Computed values

Calculations on the etch step *Pt + *O → PtO(g) (the Pt is an adatom, and takes O from the terrace) on Pt(111) with 0.9 O per nm² on its terrace (1.07 nm² cell) with r2SCAN+rVV10 (remark: not checked against measurements; its electronic state is in doubt; the product is barely a minimum) yield a reaction energy with the adsorbed products as the final state of 0.58 eV.
With B3LYP-D4/C-PCM, we obtain for the intermediate in the aqueous cleavage of the Si-Br bond of SiH(SiH3)2-Br (a cluster model of silicon after a halogen's etch) by F⁻ (3 further explicit waters, etchant at 1 mol/L, associative path; at this point: adduct) a length of the Si–Br bond to the leaving group of 2.984 Å, a d(Si–F) of the new bond of 1.704 Å and an angle of the new bond relative to the bond to the leaving group of 177 °.
With rev-vdW-DF2//r2SCAN+rVV10, we obtain for the reaction CHO2* + H* → H2 + CO2* at a full inhibitor layer of HCOOH (bound by HCOOH + OH* → CHO2* + H2O; 4.5 per nm²) on a-Al2O3 with an OH site density of 7.2 sites/nm² (1.11 nm² cell) (remark: r2SCAN+rVV10 missed its lab check on layers' densities and losses; one patch of a glass that a learned potential made; the initial surface has a lower form; the slab has a lower form) a kinetic barrier of 1.79 eV.
With optB88-vdW//rev-vdW-DF2, we obtain for CN overlayer on Ir(211) (1.09 nm² cell) an average formation energy per adsorbate at a coverage of 9.1 nm⁻², relative to gas-phase CH4, NH3 and H2 of 2.35 eV and an average formation energy per adsorbate at a coverage of 11.0 nm⁻², relative to gas-phase CH4, NH3 and H2 of 2.55 eV.
With r2SCAN, we obtain for an In atom (bonded to 6 O; 3.39 Å from the defect) at interstitial H (charge -1; as a hydroxyl; nearest metals Ga at 2.4 Å, In at 2.6 Å, Ga at 2.9 Å, Ga at 3.0 Å and Ga at 3.1 Å) in amorphous In-Ga-O with In:Ga = 1:1 (remark: not checked against measurements; a learned potential made the glass; metals trap two of the electrons, and in HSE06 such forms are almost never as stable as charge +1; includes a lasting rearrangement of the glass; without the cell's charged background, about 0.2 eV higher per unit of positive charge; with the core hole its sign may differ) an initial-state In 1s core-level shift (CLS) from the mean In binding energy in the defect-free film of -0.31 eV and a change in the atom's initial-state In 1s binding energy on introducing the defect of -0.03 eV.
With ωB97M-V/SMD//B3LYP-D4, we obtain for the first intermediate in the aqueous cleavage of the Si-O bond of SiF3-OSi(OH)3 (a cluster model of SiO2) by water (3 further explicit waters, in pure water, associative path; at this point: adduct) a WBI(Si–O_leaving) of 0.70, an IAO net charge q(Si) of the central atom of 2.05 e and an IAO charge on the leaving O of -1.03 e.
With ωB97M-V/SMD//B3LYP-D4, we obtain for the aqueous cleavage of the Sn-O bond of Sn(OH)3-OGa(OH)2(H2O) (a cluster model of an oxide of In, Ga, Zn or Sn, such as IGZO or ITO) by HF with H3O⁺ (3 further explicit waters, etchant at 1 mol/L, its parts already together, a path on which the metal first binds the new group) (remark: this method missed its lab check; includes the metal's uptake of water; the metal may hold too few waters; forms with a further bridge, which can be much lower, were left out) an electronic energy ΔE of the product complex referenced to the free reactants of -190.2 kJ/mol.
Calculations on a C atom (in C9H21O3Ti; bonded to 3 H and C; one of 6 alike) of the adsorbed product of the step O-H* + Ti(OiPr)4 → O-Ti(OiPr)3* + iPrOH on hydroxylated anatase TiO2(001) surface (4.7 terminal OH/nm²) (coverage 0.78 per nm²) with r2SCAN ΔSCF on r2SCAN+rVV10 geometries (remark: not checked against measurements; the real surface's full reconstruction is left out; the product may have lower forms) yield a core-level C 1s binding-energy shift (relative to C bonded to 3 H and C in gaseous Ti(OiPr)4) of -0.47 eV, an initial-state part of the C 1s shift (relative to C bonded to 3 H and C in gaseous Ti(OiPr)4) of 0.41 eV and a final-state (screening) part of the C 1s shift (relative to C bonded to 3 H and C in gaseous Ti(OiPr)4) of -0.88 eV.
Calculations on the reaction dmpd* → CH3C(CH)CHC(CH2)CH3* + H* on Ru(0001) (dmpd: 2,4-dimethylpentadienyl) with rev-vdW-DF2 (remark: this method missed its lab check) yield an activation energy from the adsorbed reactant of 0.32 eV.
With transition-state theory on r2SCAN+rVV10, we obtain for (cyclopentadienyl)indium adsorbed on bare TiN(100) slab (1.16 nm² cell, gas at 10 Pa) (remark: not checked against measurements; its electronic state is in doubt) a log10 of the equilibrium fractional coverage by the intact molecule at 250 °C, ignoring reactions of -5.3.
Calculations on the HfCl2(OH)⁺ + OH⁻ channel in the electron-impact ion-pair dissociation of gas-phase HfCl2(OH)2 with B2GP-PLYP-D3(BJ)//ωB97X-D3(BJ) (remark: not checked against measurements) yield a minimum energy thermochemically required for the reaction at 0 K of 11.36 eV.
Calculations on the removal of one surface atom as SiF4(g) on β-Si3N4(10-10) after N → 3 F substitution at 1.5 sites/nm² on the clean surface (1.32 nm² cell) with r2SCAN+rVV10 (remark: not checked against measurements; a rebuilt layer, which a real surface needn't reach; an upper bound) yield an energy cost of removal at the easiest site found, with any ligands abstracted from the surface of 10.50 eV.
Calculations on the reaction NbCp(CO)4* → NbCp(CO)3* + CO* on Si-terminated NbSi2(10-12) with r2SCAN+rVV10//rev-vdW-DF2 (remark: the same calculation in rev-vdW-DF2 missed its lab check) yield an activation energy from the adsorbed reactant of 0.41 eV and a transition-state energy relative to the gas-phase reactant of -1.33 eV.
With r2SCAN+rVV10 on r2SCAN geometries, we obtain for amorphous Y2Si2O7 with one added Ru atom (Fermi level at mid-gap) (remark: not checked against measurements; a learned potential made the glass) a preferred charge state of 2 e.
Calculations on the reaction Ti(CH3NCH2)(N(CH3)2)3* → Ti(N(CH3)2)3* + CH3NCH2* on Al-terminated Al3Ti(110) with harmonic transition-state theory on r2SCAN+rVV10//rev-vdW-DF2 (remark: the same calculation in rev-vdW-DF2 missed its lab check on barriers; the barrier may be too low, as DFT didn't follow the whole path) yield a log10 kf(200 °C) in s⁻¹ of 5.7, a log10 kf(300 °C) in s⁻¹ of 6.9, a log10 kf(400 °C) in s⁻¹ of 7.7 and a log10 of the reverse rate constant in s⁻¹ at 300 °C, per site at unit coverages of 1.1.
With PBEsol, we obtain for substitutional Rh on the Mo site at the 1/2⟨111⟩ screw dislocation in Mo (Im-3m, no. 229) (Burgers vector 1/2⟨111⟩, line along ⟨111⟩, one defect per 8.1 Å of line) (remark: the same calculation in r2SCAN missed its lab check in other metals) an Eb to the dislocation, positive if attractive of 0.88 eV.
Calculations on Ba at the C position (Ba_C) in β-SiC with DD-RSH-CAM (remark: this charge state isn't settled) yield a d_min(Ba–Si), q = +1 of 2.76 Å, a barium displacement from the lattice site in the +1 charge state of 0.03 Å, a d_min(Ba–Si), q = 0 of 2.76 Å and a barium displacement from the lattice site in the 0 charge state of 0.07 Å.
Calculations on the reaction Ir(acac)2* → Ir(acac)* + acac* on Si-terminated IrSi(011) (axes b < a < c) (acac: acetylacetonate) with harmonic transition-state theory on optB88-vdW//rev-vdW-DF2 (remark: the same calculation in rev-vdW-DF2 missed its lab check on barriers) yield a log10 kf(200 °C) in s⁻¹ of 8.1, a log10 kf(300 °C) in s⁻¹ of 8.9, a log10 kf(400 °C) in s⁻¹ of 9.5 and a log10 of the reverse rate constant in s⁻¹ at 300 °C, per site at unit coverages of 8.6.
Calculations on Mn at the coincidence interface of Rh(111) with Si-terminated 3C-SiC(111) (one solute atom per 0.75 nm², matched at 4:3 surface cells, rotated by 30°, SiC strained by 0.7% and 0.7%) with r2SCAN (remark: not checked against measurements; an idealized interface, with no sites tried inside the SiC; the conductor would break within itself first) yield a ΔE_seg (free surface) for a solute moving from a bulk Rh substitutional site onto the Rh fracture surface, negative if bound of -0.31 eV.
Calculations on randomly distributed substitutional Rh on Si sites in rhodium silicide RhSi (Pnma, no. 62) (3.0 per 100 lattice sites, or 6% of the Si sites) with PBEsol (remark: a cell changed shape, which a film might not allow) yield a shortest Si–Si distance of 2.58 Å, a minimum interatomic distance r_min for Si-Rh pairs of 2.27 Å and a shortest Rh–Rh distance of 2.51 Å.
Calculations on an O atom (bonded to 4 Zn; 3.18 Å from the defect) at an O vacancy holding one H (charge +1; as H on metal; the missing O was bonded to 2 Ga and 1 Zn; nearest metals Zn at 1.9 Å, Ga at 1.9 Å, Ga at 1.9 Å, Ga at 3.2 Å and Ga at 3.4 Å) in In-Ga-Zn oxide (amorphous, 1:1:4 metal atomic ratio) with LAK on r2SCAN geometries (remark: such values missed their lab check; a learned potential made the glass) yield a ¹⁷O QCC (C_Q) of -2.80 MHz.
Calculations on Nb at the Si position (Nb_Si) in α-quartz SiO2 (P3221, no. 154) (in its lowest form at each charge) with r2SCAN (remark: the supercell may bias an open shell's anisotropy; not checked against measurements) yield a dE_f/dε for biaxial strain in the (001) plane, tension positive, q = 0 of -36 meV/%, a rate of change of the formation energy with uniaxial-stress tensile strain along [100], q = 0, lowest value over orientations of -30 meV/% and a strain sensitivity of the defect formation energy under [100] uniaxial tensile stress, signed maximum over orientations (q = 0) of 13 meV/%.
With PBEsol, we obtain for H migration by the interstitial mechanism in rhombohedral LaAlO3 (R-3c) (path: the lowest for long-range travel, charge +1) (remark: an unconfirmed saddle; not checked against measurements) a migration barrier Em of 0.23 eV.
With B2GP-PLYP-D3(BJ)//ωB97X-D3(BJ), we obtain for NH2⁻ formation from Ti(NH2)2 by gas-phase DEA with loss of neutral Ti(NH2) (remark: not checked against measurements) a minimum energy thermochemically required for the reaction at 0 K of 3.42 eV.
With HSE06 on r2SCAN+rVV10 geometries, we obtain for α-PbO2-type TiO2 with 1 Sr for Ti and 1 O vacancy in 8 formula units (lowest arrangement found, stress-free, space group P1) (remark: not checked against measurements; the α-PbO2-type cell is probably only metastable; the α-PbO2-type cell is partly reconstructed; the α-PbO2-type cell's phonons weren't tested) a calculated bandgap of 4.27 eV.
With optB88-vdW//r2SCAN+rVV10, we obtain for the reaction O-H* + MoCl5 → O-MoCl4* + HCl at a full inhibitor layer of bis(dimethylamino)dimethylsilane (bound by SiMe2(NMe2)2 + H* → SiC4H12N* + C2H7N; 1.4 per nm²), less one molecule per cell, on Cu2O(100) with a bridging OH density of 5.6 nm⁻², as a model of the native oxide on Cu (1.43 nm² cell) (remark: not checked against measurements) a transition-state energy referenced to the reactants at infinite separation of -1.95 eV, an activation energy from the adsorbed state of 0.53 eV, an increase in TS energy caused by the inhibitor, relative to the uninhibited surface, each at its best site of -0.23 eV, an E(adsorbed products) − E(separated reactants) of -2.40 eV and an overall reaction energy, separated reactants to separated products of -2.03 eV.
With ωB97M-V/SMD//B3LYP-D4 with 12 explicit outer waters, we obtain for the reaction [InCl(H2O)5]²⁺ ⇌ [InCl(OH)(H2O)4]⁺ + H⁺ in aqueous solution (remark: this method missed its lab check; the method's mean absolute error on like measurements is 1.6 log units) a pKa (25 °C) of 3.9 and a ΔrG° at 25 °C of 22.0 kJ/mol.
Calculations on a rutile TiO2 supercell (16 formula units) with 1 Y substituting for Ti and 1 F for O (lowest arrangement found, stress-free, space group Cm, the ideal rutile cell's axes a ≤ b) with LDA (remark: the same calculation in r2SCAN+rVV10 missed its lab check; the rutile cell can't hold a distortion that may lower it; functionals disagree on how polar it is; the cell is polar, so this may be a frozen ferroelectric's response; undoped rutile TiO2 comes out much too soft) yield a soft TO mode frequency for E ∥ a of 49 cm-1, a frequency of the soft mode polarized along b of 49 cm-1, a soft phonon frequency for polarization along c of 51 cm-1, a fraction of the a-axis ionic permittivity due to the soft mode of 0.18, a relative weight of the soft mode in the phonon part of the permittivity (E ∥ b) of 0.18 and a fraction of the c-axis ionic permittivity due to the soft mode of 0.59.
Calculations on H at an interstitial site (H_i) in ordered In0.75Al0.25As (P-43m, no. 215) (an ordered alloy) with DD-RSH-CAM yield a d_min(H–As), q = +1 of 1.54 Å and a d_min(H–Al), q = -1 of 1.68 Å.
Calculations on free-standing single layer of 1T-PtSe2 with one adsorbed palladium atom with dielectric-dependent range-separated hybrid r2SCAN (remark: such values missed their lab check) yield an E(1+/0) - E_VBM of 0.50 eV, an E_CBM - E(1+/0) of 1.98 eV, a vacuum-referenced (+1/0) charge transition level of -5.94 eV, an E(0/1-) - E_VBM of 2.23 eV, an E_CBM - E(0/1-) of 0.24 eV and a vacuum-referenced (0/-1) charge transition level of -4.21 eV.
With RPBE on rescaled rev-vdW-DF2 geometries, we obtain for atomic S on the Rh(111) surface (1.8 S atoms/nm², most stable site) (remark: the same calculation in rev-vdW-DF2 missed its lab check on pure metals) a ΔE_S = E(S*) − E(*) − [E(H2S, gas) − E(H2, gas)] of -1.89 eV.
With HSE06, we obtain for an oxygen–titanium divacancy (Va_O–Va_Ti) in tetragonal SrTiO3 (charge -1, spin 1/2, on the O site with 4 Sr and 2 Ti at a mean 2.49 Å, about C1 symmetry, nucleus: O with 1 Ti at 2.00 Å and 4 Sr at 2.49 to 3.06 Å, with the most spin) (remark: this charge is never the stable one; some of the distortion may be the host's own) a site-projected net spin of p character (PAW sphere) of 0.622 electrons.